Computed values

Compound; Space group; System; Theory; Result
GeVS2Se2; -; atomically thin sheet, fixed TiVS2Se2 cell; DFT-PBEsol; "average nearest-neighbour interatomic distance 2.361 Å; vertical distance between the top and bottom atoms 3.172 Å; average Ge-site bond length (6 nearest neighbors) 2.426 Å"
Ge2SSe; Pmn21, No. 31; +1.6% biaxial strain parallel to (010), zero out-of-plane strain; rev-vdW-DF2; "average nearest-neighbour interatomic distance 2.517 Å; minimum distance from S to its nearest neighbors 2.442 Å; distance from sulfur to the furthest atom in its first coordination sphere 2.510 Å"
Ni2Pt2Co2FeMn; P4/mmm, No. 123; +2.4% biaxial strain parallel to (001), zero out-of-plane strain; DFT-PBE; "average nearest-neighbour interatomic distance 2.556 Å; minimum distance from Mn to its nearest neighbors 2.578 Å; distance from manganese to the furthest atom in its first coordination sphere 2.734 Å"
Ni3CoSi8; Pm-3m, No. 221; shear strain of +4.5% between the [001] and [110] directions; DFT-PBE; "average nearest-neighbour interatomic distance 2.316 Å; minimum distance from Co to its nearest neighbors 2.299 Å; distance from cobalt to the furthest atom in its first coordination sphere 2.349 Å"
HfCl4 (hafnium(IV) chloride); P2/c, No. 13; shear strain of +6.75% between the [010] and [001] directions; PBE+D3(BJ); "average nearest-neighbour interatomic distance 2.384 Å; minimum distance from Cl to its nearest neighbors 2.316 Å; distance from chlorine to the furthest atom in its first coordination sphere 2.666 Å"
GeBi2Se2Te2; -; atomically thin sheet, uniaxial strain of -1% in the sheet plane, transverse to the shortest primitive vector; DFT-PBE; "average nearest-neighbour interatomic distance 2.943 Å; vertical distance between the top and bottom atoms 10.89 Å; minimum distance from Se to its nearest neighbors 2.892 Å; distance from selenium to the furthest atom in its first coordination sphere 3.285 Å; lateral strain ε_lat (in-plane) 0.139 %"
PbGeSSe; Pmn21, No. 31; shear strain of +4.5% between the [001] and [100] directions; DFT-PBEsol; "average nearest-neighbour interatomic distance 2.669 Å; minimum distance from Pb to its nearest neighbors 2.804 Å; distance from lead to the furthest atom in its first coordination sphere 3.151 Å"
AuNi4Co2Fe; Pmm2, No. 25; fixed FeCo2Ni4Cu cell; DFT-PBEsol; "average nearest-neighbour interatomic distance 2.410 Å; average Au-site bond length (12 nearest neighbors) 2.508 Å"